Calculated properties

We ran r2SCAN with semicore states on an O atom (bonded to 2 Ga and 1 Zn at 1.87 to 1.94 Å) in amorphous Ga-Zn-O with Ga:Zn = 2:1 (quenched structure 4, no defects) (remark: such values missed their lab check; a learned potential made the glass) and found that its quadrupole coupling C_Q of ¹⁷O is 5.32 MHz.
We ran r2SCAN+rVV10//rev-vdW-DF2 on the reaction Ir(C2H4)2(Cp)* → Ir(cyclo[CCHCHCHCH])(C2H4)2* + H* on Ir(111) precovered with 5.6 NH per nm² (A = 1.61 nm²) (remark: the same calculation in rev-vdW-DF2 missed its lab check on clean surfaces' barriers; the layer rearranges into a lower form than its reference; counts from the reactant's rearranged layer; the search may have missed a lower arrangement of the layer) and found that its activation barrier from the adsorbed reactant is 0.51 eV.
We ran PBE0-D3(BJ)/SMD//B3LYP-D4 on the aqueous cleavage of the Si-C bond of Si(OH)3-CH3 (a cluster model of a low-k organosilicate) by HF (6 further explicit waters, etchant at 1 mol/L, associative path) (remark: this method missed its lab check) and found that its Gibbs energy of the reactant complex relative to the separated reactants (25 °C) is 14.2 kJ/mol, its Gibbs energy of the first transition state relative to the separated reactants (Si-F forms and H transfer, 25 °C) is 74.3 kJ/mol, its Gibbs energy of the intermediate relative to the separated reactants (adduct, 25 °C) is 39.1 kJ/mol, its Gibbs energy of the second transition state relative to the separated reactants (Si-C breaks and 3 H transfers, 25 °C) is 168.1 kJ/mol and its Gibbs energy of the product complex relative to the separated reactants (25 °C) is -78.8 kJ/mol.
When the gas-phase reaction SnCp2 → SnCp + Cp is calculated with a collision-limit estimate on CCSD(T)//PBE0-D3(BJ) (remark: not checked against measurements), the log10 of an upper bound on the high-pressure rate constant in s⁻¹ (200 °C) is -11.1, the log10 of an upper bound on the high-pressure rate constant in s⁻¹ (300 °C) is -5.8 and the log10 of an upper bound on the high-pressure rate constant in s⁻¹ (400 °C) is -2.0.
We ran DFT-r2SCAN on C(O)–Sn(Hf) in monoclinic HfO₂ [P2₁/c, monoclinic] (O sublattice position coordinated by 3 Hf atoms, mean separation 2.08 Å, total spin magnetization 2 μB (charge state 0), 1 μB (charge state -1), metastable state of the -1 defect) (remark: one charge is never the lowest (negative U); the spin is unsure; such energies were too low in their lab check) and found that its vertical emission energy if radiative (electron capture at charge 0) is 1.18 eV and its vertical photoionization energy (electron release from charge -1) is 3.15 eV.
We ran DD-PBE0 on HSE06 geometries on a vanadium-for-Si substitution paired with a vacancy on the C sublattice in 4H-CSi [P6₃mc, hexagonal] (4H polytype, charge -2, spin 1/2, on the hexagonal site of C and the quasi-cubic site of Si, about Cs symmetry, nucleus: Si with 3 C at 1.91 to 1.92 Å and 1 V at 2.49 Å, 2.49 Å from the atom with the most spin) (remark: the isotropic part lacks core polarization) and found that its isotropic ²⁹Si hyperfine coupling a is 100 MHz and its axial ²⁹Si hyperfine coupling b (A∥ = a + 2b) is 7.48 MHz.
When Hf(La)–Sr(La) in A-La₂O₃ (charge 0, on the O site with 4 La at 2.37 to 2.45 Å, atom: O with 1 Hf at 2.14 Å, 3 La at 2.58 to 2.81 Å and 1 Sr at 2.91 Å, 2.1 Å from the defect) is calculated with PBEsol ΔSCF on r2SCAN geometries (remark: such values missed their lab check), the core-level O 1s binding-energy shift (relative to the same site in the perfect crystal) is 0.38 eV and the core-level O 1s binding-energy shift (relative to the mean over O's sites in the perfect crystal) is 0.12 eV.
We ran r2SCAN with semicore states on an In atom (bonded to 5 O at 2.09 to 2.21 Å) in amorphous In-Ga oxide (In:Ga = 2:1) (defect-free, quenched sample 7) (remark: such values missed their lab check, which had only other elements; a learned potential made the glass; the sign means little, as η is near 1) and found that its quadrupole coupling C_Q of ¹¹⁵In is -217 MHz.
When a C atom (in a molecule with no bond to the surface; bonded to H and 2 C; one of 2 alike) of intact adsorbed pyrrole on adsorbate-free Cu(111) (at a coverage of 1.14/nm²) is calculated with r2SCAN on r2SCAN+rVV10 geometries (remark: a charge-transfer final state, so the main line may lie higher), the Bader charge of C (with the core hole, counting its charge) is -1.25 e and the adsorbate's gain of Bader electrons with the core hole (which overstates the charge transfer) is 0.49.
When gaseous MnCp(CO)(N2) (name: carbonyl(cyclopentadienyl)(dinitrogen)manganese) is calculated with r2SCAN-D4//ωB97X-D3(BJ) (remark: not checked against measurements), the anion vertical detachment energy is 1.28 eV.
We ran DFT-r2SCAN on an O atom (bonded to 1 In and 2 Ga; 3.29 Å from the defect) at interstitial H (charge +1; as a hydroxyl; nearest metals Ga at 2.5 Å, Zn at 2.5 Å, Zn at 2.6 Å, In at 2.8 Å and Ga at 3.0 Å) in amorphous In-Ga-Zn oxide (In:Ga:Zn = 1:2:1) (remark: such values missed their lab check; a learned potential made the glass) and found that its quadrupole coupling C_Q of ¹⁷O is 5.45 MHz and its field-gradient asymmetry η is 0.43.
We ran ωB97X-D3(BJ) on the GeCl₂I₂ + HI → GeClI₃ + HCl TS (protolysis, gas phase) (on the singlet potential energy surface) and found that its magnitude of the imaginary frequency is 458 cm-1 and its total Hirshfeld charge on the first reactant's atoms is 0.06 e.
When the reaction Ru(PhEt)(chd)* + O* → Ru(cyclo[C(CH2CH2)CHCHCHCHCH])(chd)* + OH* on Ru(10-15) precovered with 5.9 O per nm² (1.69 nm² cell, PhEt: ethylbenzene, chd: 1,3-cyclohexadiene) is calculated with harmonic transition-state theory on RPBE//rev-vdW-DF2 (remark: a bond is so stretched that an adsorbate may be little more than its pieces; the layer rearranges into a higher form than its reference, and a lower one may exist; the barrier may be far too high, as the path may not begin at the reactant's lowest pose; the search may have missed a lower arrangement of the layer; may be too fast, as any rise to the separated fragments isn't counted), the log10 of the forward rate constant in s⁻¹ (200 °C, per site at unit coverages) is -16.5, the log10 of the forward rate constant in s⁻¹ (300 °C, per site at unit coverages) is -11.4 and the log10 of the forward rate constant in s⁻¹ (400 °C, per site at unit coverages) is -7.9.
When an ordered monolayer of the phosphonic acid C6H7O3P (R-PO(OH)2 → RPO3* + H2, R = phenyl) on bare Rh(111) substrate (areal density 3.22 nm⁻², 1-molecule supercell) is calculated with r2SCAN+rVV10 on rev-vdW-DF2 geometries (remark: this kind of calculation missed its lab check; such changes were mostly too negative), the change in work function on coating is -0.98 eV.
We ran LAK on r2SCAN geometries on an O atom (bonded to 4 In; 3.23 Å from the defect) at interstitial H (charge -1; as a hydroxyl; nearest metals In at 2.3 Å, In at 2.4 Å, In at 2.7 Å, In at 2.9 Å and In at 2.9 Å) in amorphous In-Ga oxide (In:Ga = 3:1) (remark: such values missed their lab check; a learned potential made the glass; metals trap two of the electrons, and in HSE06 such forms are almost never as stable as charge +1) and found that its quadrupole coupling C_Q of ¹⁷O is -1.85 MHz.
We ran DFT-HSE06 on interstitial H near the interface of SiO2 on the polar faces of Al0.25Ga0.75N (2.4 Å into the amorphous SiO2 from interface 2, the N face, (000-1), of Al0.25Ga0.75N against SiO2, bonded to 1 O at charge +1, bonded to 1 Ga at charge -1, Fermi level at the VBM of Al0.25Ga0.75N, against H2 molecules) (remark: one site in one model; not checked against measurements) and found that its formation energy (charge +1) is -2.83 eV.
When an O atom (bonded to 1 In and 2 Ga; 3.76 Å from the defect) at an O vacancy (charge +2; the missing O was bonded to 4 In; nearest metals In at 2.2 Å, In at 2.5 Å, In at 2.6 Å, In at 2.7 Å and In at 3.1 Å) in amorphous In-Ga-Zn-O (In:Ga:Zn = 3:1:1) is calculated with DFT-r2SCAN (remark: such values missed their lab check; a learned potential made the glass), the quadrupole coupling C_Q of ¹⁷O is 5.06 MHz and the field-gradient asymmetry η is 0.35.
When an O atom (bonded to 4 In; 2.86 Å from the defect) at an O vacancy holding one H (charge -1; as H on metal; the missing O was bonded to 4 In; nearest metals In at 2.0 Å, In at 2.4 Å, Zn at 2.6 Å, In at 2.8 Å and In at 2.8 Å) in amorphous In-Ga-Zn oxide (In:Ga:Zn = 10:1:1) is calculated with DFT-r2SCAN (remark: not checked against measurements; a learned potential made the glass; it may ionize in a larger cell; metals trap two of the electrons, and in HSE06 such forms are almost never as stable as charge +1; includes a lasting rearrangement of the glass; without the cell's charged background, about 0.2 eV higher per unit of positive charge; with the core hole its sign may differ), the initial-state O 1s binding-energy shift (relative to its element's mean in the defect-free film) is -0.09 eV and the initial-state O 1s binding-energy shift (relative to the same atom without the defect) is -0.22 eV.
We ran harmonic transition-state theory on optB88-vdW//rev-vdW-DF2 on the conversion of surface-bound MoO₂I₂ and BH₂ into surface-bound MoO₂I and BH₂I on Mo(111) (remark: the same calculation in rev-vdW-DF2 missed its lab check on barriers; a bond is so stretched that an adsorbate may be little more than its pieces; the path's real top is probably higher; only an estimate, as no saddle converged) and found that its log10 of the forward rate constant in s⁻¹ (200 °C, per site at unit coverages) is -22.9, its log10 of the forward rate constant in s⁻¹ (300 °C, per site at unit coverages) is -16.3 and its log10 of the forward rate constant in s⁻¹ (400 °C, per site at unit coverages) is -11.6.
We ran PBEsol on rescaled r2SCAN geometries on a single O atom inserted into amorphous Ru₈₀P₂₀ (no ZPVE, mean of per-cell values) (remark: not checked against measurements; a most stable site has a host atom moved to another place, and a lower one may have been missed; for H in metallic glasses such barriers are mostly above the measured ones; a learned potential made the glass) and found that its activation energy of diffusion is 1.44 eV.
We ran r2SCAN+rVV10 on rev-vdW-DF2 geometries on an ordered monolayer of the phosphonic acid C4H11O3P (R-PO(OH)2 → RPO3H* + ½ H2, R = butyl) on bare WC(0001), ending in W (areal density 3.42 nm⁻², 1-molecule supercell) (remark: not checked against measurements) and found that its reaction energy per molecule (from the uncoated surface and the gas, negative if favourable) is -2.90 eV and its work function of the uncoated surface is 5.14 eV.
When an O atom (bonded to 1 Ga and 3 Zn at 1.91 to 2.04 Å) in amorphous Ga-Zn-O with Ga:Zn = 1:2 (quenched structure 5, no defects) is calculated with LAK on r2SCAN geometries (remark: such values missed their lab check; a learned potential made the glass), the quadrupole coupling C_Q of ¹⁷O is -1.75 MHz.
When the first intermediate in the aqueous cleavage of the Si-N bond of Si(OSiH3)3-NHSiH3 (a cluster model of silicon oxynitride) by water (helped by NH3) (3 further explicit waters, etchant at 1 mol/L, associative path; at this point: adduct) is calculated with B3LYP-D4/C-PCM, the Si-N distance (bond to the leaving group) is 1.724 Å.
When K(Al) in AlIr [Pm3̄m, cubic] is calculated with DFT-r2SCAN, the Bader charge of K is 0.51 e, the magnetic moment of K is 0 μB, the relaxation volume is 10.3 Å³, the shortest K-Ir distance is 2.73 Å and the shortest K-Al distance is 3.00 Å.
We ran rev-vdW-DF2 on the band of the Si-H stretch of SiH bonded to three Si (one mode per cell) at the reacting site after the step AsH3(g) → AsH2* + H* (at an adatom and the nearest rest atom (bare Si and bare Si)) on clean Si(111) 2×2 adatom reconstruction (simulation cell of 1.5 nm²) (remark: the product may have lower forms) and found that its mean length of the stretching bonds is 1.507 Å.
When Sn(Si)–V(Si) in low quartz (O₂Si) (spin magnetic moments of 0 and 1 μB in charge states 0 and -1, respectively) is calculated with DFT-HSE06 (remark: the same atoms are lower as another defect), the mass-weighted displacement ΔQ between the charge states (0/-1) is 6.16 amu^½ Å and the largest displacement of an atom between the charge states (0/-1) is 0.61 Å.
We ran DFT-HSE06 on a silicon monovacancy near the interface of Si₃N₄ with the (001) face of silicon (2.5 Å from interface 1 into the Si, bonded to 4 Si atoms) (remark: one site in one model; the carrier is trapped on other atoms nearby; its rebonding leaves an atom further out short of a bond) and found that its net spin moment (charge state +1) is 1 μB, its shortest distance across the vacancy, Si-Si (charge state +1) is 2.50 Å and its largest Hirshfeld spin of one atom, on Si (charge state +1) is 0.56 μB.
We ran r2SCAN+rVV10 on a freestanding Hf₀.₅Zr₀.₅O₂ membrane with (001) faces and 8 cation layers, derived from the tetragonal P42/nmc polymorph (indexed with a = 3.6 Å, b = 3.6 Å, c = 5.2 Å, Hf and Zr on alternating planes, each surface with 2 × (2 F in place of one O) per 26 Å²) (remark: not checked against measurements; it may have no barrier to the lower form; only metastable) and found that its mean cation Bader charge in cation layer 7 (counted from the face with the higher vacuum level) is 2.69 e and its mean cation Bader charge in cation layer 8 (counted from the face with the higher vacuum level) is 2.71 e.
We ran HSE06 on r2SCAN geometries on an O atom (neighbours Ga at 1.85 Å (which has 4 O), Zn at 1.86 Å (3 O), Zn at 1.92 Å (4 O); 3.38 Å from the defect) at an O vacancy holding one H (charge +1; as H on metal; the missing O was bonded to 2 In and 1 Zn; nearest metals In at 2.1 Å, Zn at 2.5 Å, Zn at 2.6 Å, In at 2.7 Å and Zn at 3.2 Å) in amorphous In-Ga-Zn-O (In:Ga:Zn = 2:1:2) (remark: such values missed their lab check; a learned potential made the glass) and found that its quadrupole coupling C_Q of ¹⁷O is 4.68 MHz and its field-gradient asymmetry η is 0.34.
When tin at the coincidence-lattice interface of rhodium (111) with the tantalum-terminated (0001) face of WC-type TaN (interfacial solute density of one atom per 1.00 nm², 16:13 surface cells in coincidence at 13.9°, TaN side strained by 1.5% and 1.5%) is calculated with DFT-PBEsol (remark: the same calculation in r2SCAN missed its lab check; an idealized interface, with no sites tried inside the TaN; the conductor would break within itself first), the Rice-Wang change in the work of separation per solute atom (negative if embrittling) (solute on the TaN fracture surface) is -0.13 eV.
When an In atom (bonded to 5 O at 2.01 to 2.19 Å) in amorphous In-Ga-Zn-O (In:Ga:Zn = 1:4:1) (quenched structure 3, no defects) is calculated with r2SCAN with semicore states (remark: such values missed their lab check, which had only other elements; a learned potential made the glass), the quadrupole coupling C_Q of ¹¹⁵In is 313 MHz.
When a cluster of 5 gold atoms on an octahedrally coordinated (1T) PtSe₂ monolayer (most stable configuration found, no reaction with the surface) is calculated with DFT-PBEsol (remark: the same calculation in r2SCAN+rVV10 missed its lab check; the flat form isn't level), the binding energy per atom against isolated adatoms (positive if bound) is 0.84 eV, the energy to detach one atom as an isolated adatom is 1.28 eV, the energy per atom relative to the bulk metal is 1.20 eV, the binding energy per atom against free atoms (positive if bound) is 2.53 eV and the energy to split into adsorbed clusters of 3 and 2 atoms is 1.46 eV.